Computed values

compound, symmetry, case, theory, theoretical VBM–CBM gap [eV]
RbBiSTe, "R3m, rhombohedral", -, HSE06, 1.96
AlB3N3As, "Pm, monoclinic", -, LDA, 0.00
Mn2B2Sn, "Cmmm, orthorhombic", -, PBEsol, 0.00
GaAl4AsSb4, Imm2, at 4 GPa, r2SCAN, 1.02